CrRh5Pt2 (I4/mmm, tetragonal)
functional: r2SCAN
Fermi-level DOS including spin-orbit effects: 0.98 per eV per atom
cohesion energy calculated with SO coupling: 5.13 eV per atom

LaMgIr2Ge2 (P-3m1, trigonal)
functional: r2SCAN
bulk modulus B: 126 GPa

ZnMnIn2O6 (R3)
functional: r2SCAN+U
average Bader charge of Zn: 1.37 e
average Bader charge of Mn: 2.00 e
average Bader charge of In: 1.97 e
average Bader charge of O: -1.22 e

Ca6MgAl (I4/mmm, tetragonal)
functional: r2SCAN
light transmittance τv of a 10 nm layer: 56 %
bandwidth of hyperbolic dispersion: 0.00 eV
average interband contribution to Im(ε) in the 800–2500 nm range: 28

Fr2TlCoF6 (Immm, orthorhombic)
functional: r2SCAN+U
V/N: 19.8 A^3/atom

Y2ZrNi9 (R-3m, rhombohedral)
functional: r2SCAN
plasma energy: 2.71 eV
root-mean-square Fermi velocity: 2.06 ×10⁵ m/s
λ × ρ0: 17.0 ×10⁻¹⁶ Ω m²
smallest intraband plasma frequency: 2.70 eV
ħω_p (max): 2.73 eV
ρλ along the most favorable axis: 16.8 ×10⁻¹⁶ Ω m²

SrMg2Al9 (R-3m, rhombohedral)
functional: r2SCAN
imaginary part of the dielectric constant due to interband transitions at 0.5 eV: 189
imaginary part of the dielectric constant due to interband transitions at 0.75 eV: 103
imaginary part of the dielectric constant due to interband transitions at 1 eV: 62
imaginary part of the dielectric constant due to interband transitions at 1.25 eV: 41
imaginary part of the dielectric constant due to interband transitions at 1.5 eV: 34
imaginary part of the dielectric constant due to interband transitions at 2 eV: 26

CuMnZrS4 (Imma, orthorhombic)
functional: HSE06
calculated band gap in one spin channel: 0.91 eV

Fr3PaSe8 (I-42m, tetragonal)
functional: r2SCAN+rVV10
V/N: 36.8 A^3/atom

Ba2ZnScSe5 (Cmc2_1, orthorhombic)
functional: r2SCAN+rVV10
Zn–Se nearest-neighbor distance: 2.39 Å
Sc–Se nearest-neighbor distance: 2.62 Å
Ba–Se nearest-neighbor distance: 3.19 Å

Ba3WN4 (Pbca, orthorhombic)
functional: r2SCAN shifted to the HSE06 gap
refractive index extrapolated to infinite wavelength: 2.28
ε_inf: 5.21
real refractive index (589 nm): 2.41
birefringence in the long-wavelength limit: 0.054
double refraction for 589 nm light: 0.065
constringence: 12

Sm2EuBeO5 (P2_1/c, monoclinic)
functional: r2SCAN
me*[010]: 0.83 mₑ
electron mass 11° off the [101] direction: 0.89 mₑ
electron mass 26° off the [10−1] direction: 0.98 mₑ

Ag2AuZn5 (I4/mmm)
functional: r2SCAN
bare conduction-electron plasma energy Ep: 8.80 eV
smallest eigenvalue of the unscreened plasma frequency tensor: 8.58 eV
position of the lowest plasmon resonance: 10.67 eV
Q_LSP (−ε′/ε″) at 633 nm: 0.96
αs (opaque sample): 21 %
light transmittance τv of a 10 nm layer: 23 %

BiSc2WO8 (Cmmm, orthorhombic)
functional: r2SCAN
EFG Vzz (Bi): -40.6 ×10²¹ V/m²
ηQ(Bi): 0.46
abs(CQ) for Bi: 415 MHz
highest-frequency Bi NQR line: 67.9 MHz
EFG Vzz (Sc): -3.04 ×10²¹ V/m²
ηQ(Sc): 0.34

Ba4AsCl5 (Immm, orthorhombic)
functional: HSE06
calculated Eg: 2.24 eV

Rb2NaInBr6 (I4/m)
functional: r2SCAN+rVV10
V/N: 32.4 A^3/atom